Relaxed structures from a DFT study of Mg on Si's site next to Si on C's site in SiC (P63mc); 4H polytype

They can include metastable forms, forms that only their symmetry keeps from distorting, and reference structures, such as a clean host or a free molecule. Many lattices were held, and may come from another functional. Learned potentials proposed many of the starting structures, and made any amorphous part.

A supercell with the defect (47 C, 1 Mg and 48 Si atoms, charge +3, net moment 1 μB), relaxed in r2SCAN:
96
Lattice="9.2337 5.3311 0 -9.2337 5.3311 0 0 5.3311 10.0772" pbc="T T T"
Si -3.078 5.333 0.002
Si -0.007 5.324 -0.001
Mg 6.169 4.599 1.181
C -1.549 2.62 1.886
C 1.542 2.677 1.885
C -6.106 5.337 1.888
C -3.079 5.34 1.893
C -0.045 5.324 1.888
C 2.981 5.357 1.879
C -1.553 8.036 1.875
C 1.533 8.009 1.884
C 4.613 7.968 1.888
C -4.59 8.061 1.876
C 0.099 10.685 1.875
Si 0.023 1.782 2.522
Si -4.595 4.44 2.526
Si -1.565 4.433 2.527
Si 1.48 4.443 2.521
Si -6.159 7.118 2.518
Si -3.074 7.112 2.543
Si 0.004 7.107 2.517
Si 3.051 7.119 2.524
Si 1.599 9.779 2.519
Si 6.138 7.09 2.552
Si 4.336 4.441 2.684
Si -1.243 9.742 2.681
C -1.549 4.435 4.432
C 1.536 4.441 4.408
C -6.15 7.11 4.405
C -3.077 7.114 4.44
C -0.004 7.107 4.404
C 3.066 7.105 4.412
C 6.154 7.085 4.417
C 1.544 9.772 4.406
C 4.626 9.768 4.432
C 0.011 12.434 4.41
C -4.65 9.778 4.485
C -1.505 9.774 4.485
Si -3.078 5.33 5.035
Si 0.006 5.328 5.016
Si -7.691 8 5.035
Si -4.63 7.992 5.049
Si 1.534 8.001 5.034
Si 4.602 7.981 5.021
Si 7.708 7.979 5.019
Si 3.071 10.661 5.015
Si 3.042 5.349 5.076
Si -1.525 7.991 5.05
Si -3.077 10.657 5.052
Si 0.036 10.678 5.075
C 0.033 5.324 6.898
C -4.628 8.022 6.919
C -1.531 8.021 6.92
C 1.534 7.999 6.922
C 4.598 7.977 6.906
C -6.163 10.668 6.944
C -3.078 10.655 6.931
C 0.006 10.668 6.944
C 3.042 10.656 6.898
C -1.521 13.306 6.904
C 1.542 13.329 6.922
C 6.154 10.67 7.043
Si -1.404 6.287 7.489
Si 6.155 8.764 7.472
Si 3.063 8.884 7.542
Si 4.477 11.62 7.489
Si 0.012 14.214 7.541
Si 1.554 6.232 7.564
Si -6.173 8.902 7.564
Si -3.08 8.889 7.564
Si 0.013 8.9 7.565
Si -4.621 11.534 7.556
Si -1.536 11.533 7.556
Si 1.521 11.563 7.564
Si 6.153 10.719 9.013
C -1.507 6.225 9.406
C 3.065 8.888 9.438
C 6.157 8.877 9.392
C -1.543 11.548 9.449
C 4.58 11.559 9.406
C 0.011 14.218 9.436
C 1.543 6.222 9.453
C -6.151 8.885 9.456
C -3.08 8.884 9.456
C -0.01 8.881 9.456
C -4.613 11.553 9.451
C 1.532 11.552 9.455
Si 4.573 7.984 10.035
Si -1.492 13.308 10.035
Si -4.612 8.003 10.074
Si -1.548 7.999 10.074
Si 1.527 7.995 10.074
Si -9.208 10.65 10.064
Si -6.149 10.66 10.076
Si 3.051 10.651 10.065
Si 1.55 13.326 10.074

A supercell with the defect (47 C, 1 Mg and 48 Si atoms, charge +3, net moment 1 μB), relaxed in HSE06:
96
Lattice="9.2337 5.3311 0 -9.2337 5.3311 0 0 5.3311 10.0772" pbc="T T T"
Si -3.078 5.332 0.002
Mg 6.17 4.597 1.184
C -1.551 2.618 1.887
C 1.543 2.677 1.884
C -6.105 5.337 1.888
C -3.079 5.341 1.894
C -0.046 5.323 1.888
C 2.98 5.357 1.878
C -1.552 8.036 1.876
C 1.532 8.009 1.884
C 4.614 7.967 1.888
C -4.591 8.063 1.877
C 0.101 10.686 1.874
Si 0.023 1.781 2.522
Si -4.595 4.439 2.526
Si -1.565 4.432 2.527
Si 1.479 4.443 2.519
Si -6.158 7.118 2.517
Si -3.075 7.112 2.544
Si 0.003 7.106 2.516
Si 3.05 7.119 2.523
Si 1.601 9.779 2.518
Si 6.138 7.095 2.555
Si 4.331 4.441 2.686
Si -1.237 9.74 2.683
C -1.549 4.435 4.433
C 1.537 4.44 4.407
C -6.15 7.11 4.404
C -3.077 7.114 4.441
C -0.005 7.107 4.404
C 3.066 7.104 4.411
C 6.154 7.085 4.418
C 1.543 9.772 4.405
C 4.626 9.768 4.432
C 0.011 12.433 4.41
C -4.649 9.778 4.486
C -1.505 9.774 4.486
Si -3.078 5.33 5.037
Si 0.007 5.328 5.015
Si -7.691 8 5.034
Si -4.63 7.993 5.048
Si -1.524 7.991 5.05
Si 1.533 8 5.033
Si 4.601 7.981 5.021
Si 7.708 7.978 5.019
Si 3.07 10.66 5.013
Si 3.041 5.348 5.076
Si -3.077 10.657 5.052
Si 0.036 10.677 5.075
C 0.034 5.323 6.897
C -4.627 8.023 6.919
C -1.531 8.022 6.92
C 1.534 7.999 6.921
C 4.597 7.976 6.906
C -6.163 10.668 6.944
C -3.078 10.655 6.931
C 0.006 10.668 6.945
C 3.041 10.655 6.896
C -1.521 13.306 6.904
C 1.542 13.329 6.921
C 6.154 10.671 7.045
Si -1.403 6.287 7.487
Si 6.155 8.764 7.47
Si 3.062 8.884 7.542
Si 4.476 11.621 7.486
Si 0.012 14.214 7.541
Si 1.554 6.232 7.563
Si -6.173 8.902 7.564
Si -3.08 8.889 7.564
Si 0.013 8.9 7.565
Si -4.621 11.534 7.556
Si -1.536 11.533 7.556
Si 1.521 11.563 7.564
Si 6.153 10.719 9.014
C -1.507 6.225 9.404
C 3.065 8.889 9.437
C 6.157 8.878 9.392
C -1.544 11.549 9.45
C 4.581 11.559 9.404
C 0.011 14.218 9.436
C 1.543 6.222 9.453
C -6.151 8.885 9.456
C -3.08 8.884 9.456
C -0.01 8.881 9.456
C -4.613 11.553 9.451
C 1.532 11.553 9.455
Si 4.574 7.985 10.035
Si -1.493 13.309 10.035
Si -4.612 8.003 10.073
Si -1.548 7.998 10.073
Si 1.527 7.995 10.074
Si -9.209 10.65 10.062
Si -6.149 10.66 10.075
Si -0.007 10.655 10.076
Si 3.052 10.652 10.064
Si 1.55 13.327 10.073

A supercell with the defect (47 C, 1 Mg and 48 Si atoms, charge +3, net moment 1 μB), relaxed in PBEsol:
96
Lattice="9.2337 5.3311 0 -9.2337 5.3311 0 0 5.3311 10.0772" pbc="T T T"
Si -3.078 5.332 0.003
Mg 6.17 4.605 1.194
C -1.55 2.62 1.887
C 1.544 2.678 1.883
C -6.102 5.336 1.888
C -3.079 5.34 1.893
C -0.048 5.324 1.888
C 2.979 5.36 1.875
C -1.556 8.038 1.874
C 1.531 8.01 1.883
C 4.616 7.966 1.889
C -4.589 8.061 1.875
C 0.101 10.689 1.869
Si 0.023 1.784 2.52
Si -4.593 4.436 2.526
Si -1.567 4.43 2.528
Si 1.479 4.443 2.519
Si -6.157 7.118 2.516
Si -3.075 7.11 2.544
Si 0.001 7.108 2.515
Si 3.051 7.121 2.523
Si 6.141 7.078 2.548
Si 1.6 9.779 2.517
Si 4.319 4.429 2.692
Si -1.226 9.733 2.688
C -1.549 4.434 4.432
C 1.538 4.44 4.405
C -6.149 7.11 4.403
C -3.077 7.113 4.44
C -0.006 7.107 4.402
C 3.065 7.104 4.41
C 6.154 7.083 4.415
C 1.541 9.772 4.404
C 4.627 9.767 4.431
C 0.013 12.433 4.408
C -4.648 9.778 4.49
C -1.506 9.776 4.49
Si -3.078 5.33 5.04
Si 0.006 5.327 5.013
Si -7.69 8 5.033
Si -4.629 7.991 5.049
Si 1.532 8 5.033
Si 4.602 7.979 5.019
Si 7.708 7.977 5.017
Si 3.071 10.66 5.012
Si 3.04 5.35 5.077
Si -1.525 7.99 5.05
Si -3.077 10.658 5.054
Si 0.037 10.679 5.076
C 0.036 5.322 6.895
C -4.627 8.025 6.92
C -1.532 8.024 6.92
C 1.532 7.998 6.92
C 4.595 7.975 6.904
C -6.163 10.668 6.945
C -3.079 10.655 6.933
C 0.006 10.668 6.945
C 3.039 10.653 6.895
C -1.519 13.305 6.902
C 1.543 13.329 6.92
C 6.153 10.672 7.039
Si -1.404 6.287 7.485
Si 6.155 8.765 7.468
Si 3.062 8.883 7.541
Si 4.476 11.619 7.484
Si 0.012 14.214 7.54
Si 1.553 6.233 7.564
Si -6.173 8.902 7.565
Si -3.08 8.889 7.566
Si 0.013 8.9 7.565
Si -4.621 11.535 7.557
Si -1.537 11.533 7.557
Si 1.522 11.564 7.564
Si 6.153 10.719 9.018
C -1.505 6.226 9.405
C 3.065 8.889 9.436
C 6.157 8.877 9.393
C -1.544 11.548 9.45
C 4.578 11.56 9.407
C 0.011 14.218 9.435
C 1.544 6.223 9.453
C -6.151 8.885 9.456
C -3.08 8.883 9.457
C -0.009 8.882 9.456
C -4.612 11.552 9.451
C 1.532 11.553 9.455
Si 4.575 7.984 10.034
Si -1.495 13.309 10.034
Si -4.613 8.003 10.075
Si -1.547 7.999 10.074
Si 1.528 7.995 10.073
Si -9.209 10.651 10.061
Si -6.148 10.66 10.075
Si -0.007 10.655 10.076
Si 3.052 10.652 10.063
Si 1.549 13.327 10.073

A supercell with the defect (47 C, 1 Mg and 48 Si atoms, charge +3, net moment 1 μB), relaxed in RPBE:
96
Lattice="9.2337 5.3311 0 -9.2337 5.3311 0 0 5.3311 10.0772" pbc="T T T"
Si -6.148 5.329 -0.001
Si -3.078 5.333 0.004
Si -0.007 5.324 0
Mg 6.176 4.722 1.165
C -1.551 2.619 1.888
C 1.543 2.675 1.885
C -6.105 5.336 1.889
C -3.079 5.34 1.895
C -0.044 5.321 1.89
C 2.986 5.357 1.876
C -1.553 8.03 1.876
C 1.531 8.007 1.884
C 4.613 7.968 1.889
C -4.589 8.059 1.878
C 0.095 10.686 1.871
Si 0.022 1.781 2.522
Si -4.595 4.438 2.527
Si -1.566 4.43 2.529
Si 1.483 4.44 2.52
Si -6.157 7.118 2.518
Si -3.074 7.113 2.542
Si 0.002 7.106 2.517
Si 3.051 7.119 2.524
Si 1.597 9.777 2.518
Si 6.137 7.09 2.558
Si 4.34 4.431 2.684
Si -1.244 9.728 2.683
C -1.548 4.433 4.432
C 1.539 4.438 4.407
C -6.149 7.109 4.405
C -3.077 7.112 4.44
C -0.005 7.106 4.404
C 3.066 7.103 4.411
C 6.154 7.085 4.421
C 1.541 9.77 4.405
C 4.626 9.766 4.432
C 0.012 12.432 4.409
C -4.645 9.778 4.487
C -1.509 9.774 4.488
Si -3.078 5.329 5.036
Si 0.007 5.326 5.013
Si -7.69 7.998 5.034
Si -4.628 7.991 5.047
Si -1.526 7.988 5.049
Si 1.532 7.999 5.034
Si 4.601 7.98 5.021
Si 7.709 7.977 5.019
Si 3.07 10.659 5.012
Si 3.043 5.348 5.075
Si -3.077 10.657 5.054
Si 0.035 10.676 5.075
C 0.037 5.32 6.897
C -4.627 8.026 6.92
C -1.532 8.024 6.921
C 1.533 7.997 6.922
C 4.594 7.974 6.905
C -6.162 10.667 6.945
C -3.079 10.655 6.934
C 0.005 10.667 6.945
C 3.038 10.652 6.896
C -1.517 13.304 6.904
C 1.543 13.328 6.922
C 6.153 10.67 7.032
Si -1.4 6.288 7.485
Si 6.155 8.758 7.469
Si 3.062 8.882 7.544
Si 4.472 11.622 7.484
Si 0.012 14.212 7.543
Si 1.554 6.232 7.565
Si -6.173 8.902 7.566
Si -3.08 8.889 7.567
Si 0.013 8.9 7.566
Si -4.621 11.534 7.56
Si -1.537 11.532 7.559
Si 1.521 11.562 7.566
Si 6.152 10.714 8.986
C -1.512 6.222 9.411
C 3.066 8.887 9.438
C 6.157 8.88 9.397
C 4.584 11.557 9.411
C 0.01 14.217 9.437
C 1.543 6.221 9.453
C -6.151 8.884 9.457
C -3.08 8.883 9.458
C -0.01 8.88 9.457
C -1.544 11.549 9.452
C -4.612 11.555 9.453
C 1.532 11.552 9.456
Si 4.581 7.989 10.041
Si -1.499 13.313 10.041
Si -4.612 8.003 10.075
Si -1.549 7.998 10.075
Si 1.528 7.994 10.074
Si -9.209 10.648 10.062
Si 3.053 10.65 10.064
Si 1.549 13.326 10.074
